Computed values

ZnSnSb2 [P-4m2]
functional: r2SCAN+rVV10
average QTAIM atomic volume of Zn: 18.9 Å3
average QTAIM atomic volume of Sn: 30.3 Å3
average QTAIM atomic volume of Sb: 37.5 Å3

orthorhombic Ti₂Pd [Cmcm]
functional: r2SCAN
average QTAIM atomic volume of Ti: 14.0 Å3
average QTAIM atomic volume of Pd: 20.4 Å3

rhombohedral HfGe(BO₃)₂ [R3̄]
functional: r2SCAN
average QTAIM atomic volume of Ge: 14.6 Å3
average QTAIM atomic volume of Hf: 9.9 Å3
average QTAIM atomic volume of B: 1.6 Å3
average QTAIM atomic volume of O: 14.0 Å3

orthorhombic Ag₂CdI₂Br₂ [Pmn2₁]
functional: r2SCAN+rVV10
average QTAIM atomic volume of Ag: 25.0 Å3
average QTAIM atomic volume of Cd: 21.8 Å3
average QTAIM atomic volume of I: 44.8 Å3
average QTAIM atomic volume of Br: 37.1 Å3

C6H12BNO6 [C2221]
functional: r2SCAN+rVV10
average QTAIM atomic volume of C: 7.0 Å3
average QTAIM atomic volume of H: 5.4 Å3
average QTAIM atomic volume of B: 1.2 Å3
average QTAIM atomic volume of O: 16.1 Å3
average QTAIM atomic volume of N: 15.3 Å3

hexagonal Y₆MnSn₂ [P6̄2m]
functional: r2SCAN
average QTAIM atomic volume of Y: 20.8 Å3
average QTAIM atomic volume of Mn: 42.4 Å3
average QTAIM atomic volume of Sn: 45.3 Å3

V12Pt3Ga [Pmmm]
functional: r2SCAN
average QTAIM atomic volume of V: 11.2 Å3
average QTAIM atomic volume of Pt: 22.5 Å3
average QTAIM atomic volume of Ga: 17.4 Å3

monoclinic ordered Cs₀.₅Li₀.₅ZnBr₃ [C2/c]
functional: r2SCAN+rVV10
average QTAIM atomic volume of Cs: 39.4 Å3
average QTAIM atomic volume of Li: 4.0 Å3
average QTAIM atomic volume of Zn: 13.9 Å3
average QTAIM atomic volume of Br: 40.7 Å3

Ba2CaGa3Sn4 [P-4m2]
functional: r2SCAN
average QTAIM atomic volume of Ba: 29.8 Å3
average QTAIM atomic volume of Ca: 15.4 Å3
average QTAIM atomic volume of Ga: 25.9 Å3
average QTAIM atomic volume of Sn: 35.3 Å3

rhombohedral K₄HgF₆ [R3̄c]
functional: r2SCAN
average QTAIM atomic volume of K: 19.4 Å3
average QTAIM atomic volume of Hg: 16.9 Å3
average QTAIM atomic volume of F: 16.7 Å3

trigonal Ca₂AuZn₆ [P3̄m1]
functional: r2SCAN
average QTAIM atomic volume of Ca: 14.0 Å3
average QTAIM atomic volume of Au: 28.1 Å3
average QTAIM atomic volume of Zn: 18.2 Å3

Y4GaCSb [Cmcm]
functional: r2SCAN
average QTAIM atomic volume of Y: 17.4 Å3
average QTAIM atomic volume of Ga: 42.8 Å3
average QTAIM atomic volume of C: 18.0 Å3
average QTAIM atomic volume of Sb: 45.5 Å3

Ac3TaO7 [Cmcm]
functional: r2SCAN
average QTAIM atomic volume of Ac: 21.6 Å3
average QTAIM atomic volume of Ta: 9.2 Å3
average QTAIM atomic volume of O: 15.0 Å3

MgTiTa [P4/nmm]
functional: r2SCAN
average QTAIM atomic volume of Mg: 14.9 Å3
average QTAIM atomic volume of Ti: 17.2 Å3
average QTAIM atomic volume of Ta: 25.5 Å3

CaYMg2Au4 [P4/mmm]
functional: r2SCAN
average QTAIM atomic volume of Ca: 12.6 Å3
average QTAIM atomic volume of Y: 14.4 Å3
average QTAIM atomic volume of Mg: 6.8 Å3
average QTAIM atomic volume of Au: 31.1 Å3

triclinic AuSiF₆ [P1̄]
functional: r2SCAN
average QTAIM atomic volume of Au: 19.1 Å3
average QTAIM atomic volume of Si: 2.3 Å3
average QTAIM atomic volume of F: 13.2 Å3

orthorhombic Rh₅Zn₃ [Cmmm]
functional: r2SCAN
average QTAIM atomic volume of Rh: 15.4 Å3
average QTAIM atomic volume of Zn: 10.4 Å3

orthorhombic Mg₆Sn₅Bi [Immm]
functional: r2SCAN
average QTAIM atomic volume of Mg: 8.1 Å3
average QTAIM atomic volume of Sn: 39.4 Å3
average QTAIM atomic volume of Bi: 42.6 Å3

orthorhombic Ti₂TaW [Imma]
functional: r2SCAN
average QTAIM atomic volume of Ti: 13.0 Å3
average QTAIM atomic volume of Ta: 19.3 Å3
average QTAIM atomic volume of W: 22.8 Å3

rhombohedral Ba₄S₃ [R3̄m]
functional: r2SCAN+rVV10
average QTAIM atomic volume of Ba: 34.5 Å3
average QTAIM atomic volume of S: 37.3 Å3

La2YBi3 [I4/mmm]
functional: r2SCAN+rVV10
average QTAIM atomic volume of La: 24.6 Å3
average QTAIM atomic volume of Y: 18.7 Å3
average QTAIM atomic volume of Bi: 46.8 Å3

SrNbGe3 [P63/mmc]
functional: r2SCAN
average QTAIM atomic volume of Sr: 18.0 Å3
average QTAIM atomic volume of Nb: 16.5 Å3
average QTAIM atomic volume of Ge: 23.9 Å3

tetragonal Er₂Fe₃Si₅ [P4/mnc]
functional: r2SCAN
average QTAIM atomic volume of Er: 14.4 Å3
average QTAIM atomic volume of Fe: 12.7 Å3
average QTAIM atomic volume of Si: 15.3 Å3

orthorhombic ordered Rb₀.₈K₀.₂At [Immm]
functional: r2SCAN+rVV10
average QTAIM atomic volume of Rb: 31.2 Å3
average QTAIM atomic volume of K: 24.4 Å3
average QTAIM atomic volume of At: 71.0 Å3

C7H6AgClO3 [C2/c]
functional: r2SCAN+rVV10
average QTAIM atomic volume of Ag: 22.5 Å3
average QTAIM atomic volume of H: 4.6 Å3
average QTAIM atomic volume of C: 9.8 Å3
average QTAIM atomic volume of O: 15.4 Å3
average QTAIM atomic volume of Cl: 29.1 Å3

triclinic C₂₂H₂₅NO₅S [P1]
functional: r2SCAN+rVV10
average QTAIM atomic volume of C: 9.4 Å3
average QTAIM atomic volume of H: 6.5 Å3
average QTAIM atomic volume of O: 15.2 Å3
average QTAIM atomic volume of N: 12.9 Å3
average QTAIM atomic volume of S: 26.1 Å3

NbCl5 [P21/c]
functional: r2SCAN+rVV10
average QTAIM atomic volume of Nb: 10.9 Å3
average QTAIM atomic volume of Cl: 29.2 Å3

Cr4RhIr [F-43m]
functional: r2SCAN
average QTAIM atomic volume of Cr: 9.6 Å3
average QTAIM atomic volume of Rh: 15.8 Å3
average QTAIM atomic volume of Ir: 18.6 Å3

orthorhombic Co₂Ni₅Rh [Pbam]
functional: r2SCAN
average QTAIM atomic volume of Co: 10.3 Å3
average QTAIM atomic volume of Ni: 10.8 Å3
average QTAIM atomic volume of Rh: 14.5 Å3

tetragonal YZrAu₄ [P4/mmm]
functional: r2SCAN
average QTAIM atomic volume of Y: 13.9 Å3
average QTAIM atomic volume of Zr: 13.5 Å3
average QTAIM atomic volume of Au: 22.7 Å3

monoclinic V₃CrIr₆ [P2₁/m]
functional: r2SCAN
average QTAIM atomic volume of V: 8.9 Å3
average QTAIM atomic volume of Cr: 9.5 Å3
average QTAIM atomic volume of Ir: 16.8 Å3

tetragonal NiPd₃Se₄ [P4₂/m]
functional: r2SCAN
average QTAIM atomic volume of Ni: 13.5 Å3
average QTAIM atomic volume of Pd: 19.2 Å3
average QTAIM atomic volume of Se: 21.0 Å3